According to HSE, monoclinic Ga$_2$S$_3$ (Cc, No. 9) (+1.12% [001]/[010] shear strain) has a mean electron effective mass of 0.28 m_e.
According to HISS, BaAg2ZnSn (Imm2) has a calculated band gap of 0.00 eV.
According to SOGGA, HfPd$_3$Si$_4$ (Pm, No. 6) (remark: doubtful: it includes the strain energy of another functional's geometry) has a formation energy of -0.53 eV/atom.
At the GGA-PBEsol level, ScAlBr$_6$ (Fm$\bar{3}$m, No. 225) shows a calculated band gap of 1.53 eV.